Computed values

formula & symmetry & theory & harmonic average of the effective mass of holes over crystal directions [m_0] \\
\hline
GaBP2 & P-4m2 & PBEsol+D3 & 0.245 \\